Computed values

The (100) surface of Ti5ZnGa2 (I4/mmm) (6.0 Å film) was studied in DFT-HSE06 (remark: doubtful: it includes the strain energy of another functional's geometry), where its surface energy equals 1.83 J/m².
Within DFT-r2SCAN, tetragonal Pt2CoAl3 (#123) is found to have a lattice constant a of 2.828 Å, a lattice constant c of 9.995 Å, a density of 11.01 g/cm³, a mean distance to the nearest neighbour of 2.566 Å and a mean distance from Co to its 8 nearest neighbours of 2.459 Å.
Within DFT (LDA), a neutral Sn vacancy in Pt4Sn (C2/c) (30-atom cell, Pt-rich) (remark: doubtful: it includes the strain energy of another functional's geometry) is found to have a defect formation energy of 2.63 eV.
Within MACE-MPA-0 (machine-learned potential), a (110)-oriented surface of B2 uranium arsenide (12.2 Å thick layer) is found to have a surface energy of 0.92 J/m².
N on the O site (next to 2 Al and 1 Pt) in tetragonal PtAlO4 (#109) (on 1 of 16 sublattice sites) was studied in N12, where its density of states within about 0.4 eV of the Fermi level equals 0.438 states/eV per atom.
monoclinic Zr2TaSe5Te (#8) was studied in r2SCAN+D3(BJ), where its density of states within about 0.4 eV of the Fermi level equals 0.367 states/eV per atom, its shear modulus (Hill average) equals 24.09 GPa, its Young's modulus (Hill average) equals 58.44 GPa and its Poisson's ratio (Hill average) equals 0.213.
Within DFT-HSE06, triclinic NaTeAsO5 (#2) is found to have an onset of strong absorption (10 per μm) of 4.875 eV, a reflectance at 589 nm of 8.329 %, a refractive index at 589 nm of 1.811, an extinction coefficient at 589 nm of 0.000, a refractive index at 193 nm of 2.083 and an extinction coefficient at 193 nm of 0.560.
Within PET-MAD-S 1.6 (machine-learned potential), hexagonal SrPdP (#194) is found to have a lowest optical phonon at the zone centre (negative if imaginary) of 70.77 cm⁻¹.
The (11-20) surface of Y2Ni2Te (P-6m2) (8.0 Å film) was studied in r2SCAN+rVV10, where its density of states within about 0.2 eV of the Fermi level equals 0.718 states/eV per atom.
rhombohedral Na4CdAs2 (#166) was studied in DFT-HSE06, where its volume equals 28.7 Å³ per atom.
Within optPBE-vdW, the neutral Cl self-interstitial in tetragonal YbBi2O4Cl (#123) (relative to the pure elements, supercell of 32 atoms) is found to have a defect formation energy of 1.49 eV.
A (100)-oriented surface of tetragonal GdScSi (#139) (8.3 Å thick layer) was studied in DFT-PBEsol, where its mean distance to the nearest neighbour equals 2.829 Å, its distance between the film's outermost nuclei equals 6.785 Å and its shortest distance between two atoms equals 2.681 Å.
A (11-20)-oriented surface of rhombohedral Hf3ZrC2N2 (#160) (6.5 Å thick layer) was studied in DFT-HSE06, where its density of states within about 0.2 eV of the Fermi level equals 0.382 states/eV per atom.
A neutral missing vanadium atom in trigonal SrGeV2O8 (#147) (36-atom supercell) was studied in MS1, where its net spin moment of the cell equals 0.999 μB and its largest spin moment on one atom equals 0.519 μB.
Within optB86b-vdW, a (001)-oriented surface of monoclinic MnZrS3 (#11) (14.4 Å thick layer) is found to have a net moment of 0.98 μB per atom.
A neutral missing Ge atom (site 2 of 2) in monoclinic ZrTiGe2O8 (#3) (24-atom supercell) was studied in DD-r2SCANH, where its computed gap between filled and empty levels equals 0.000 eV, its net spin moment of the cell equals 4 μB and its largest spin moment on one atom equals 0.713 μB.
Within DFT-r2SCAN, a (10-10)-oriented surface of hexagonal Cu5In (#189) (4.0 Å thick layer) is found to have a surface energy of 1.63 J/m².
A (001)-oriented surface of orthorhombic YbPtGe (#62) (11.2 Å thick layer) was studied in DFT-r2SCAN (remark: doubtful), where its density of states within about 0.2 eV of the Fermi level equals 2.237 states/eV per atom.
Within DFT-PBEsol, a (001)-oriented surface of monoclinic V4W5 (#12) (13.0 Å thick layer) is found to have a density of states within about 0.2 eV of the Fermi level of 0.848 states/eV per atom.
A (010)-oriented surface of orthorhombic YTaN2O (#26) (6.1 Å thick layer) was studied in SevenNet-0 (machine-learned potential), where its surface energy equals 0.60 J/m².
rhombohedral Cd5Zn2Se7 (#160) was studied in DFT-PBEsol, where its shear modulus (Hill average) equals 17.65 GPa, its Young's modulus (Hill average) equals 47.77 GPa, its elastic constant C11 equals 80.62 GPa and its elastic constant C12 equals 40.82 GPa.
A neutral missing Se atom (site 2 of 4) in triclinic TaMo3Se4Te4 (#1) (relative to the pure elements, supercell of 24 atoms) was studied in optB88-vdW (remark: doubtful: it includes the strain energy of another functional's geometry), where its defect formation energy equals 2.58 eV.
Within DFT-PBEsol, In on the Pb site (site 1 of 2) in rhombohedral Pb3SnO6 (#148) (In doping level: 16.7%) (remark: doubtful: the moment doesn't fit the electron count, so bands are partly filled on this k-mesh) is found to have a net spin moment of the cell of 0.591 μB and a largest spin moment on one atom of 0.065 μB.
Ge on the Al site (next to 8 Al and 4 W) in tetragonal Ti2WAgAl8 (#99) (on 1 of 16 sublattice sites) was studied in DFT-r2SCAN (remark: doubtful: two programs disagree under PBEsol), where its net spin moment of the cell equals 0.000 μB.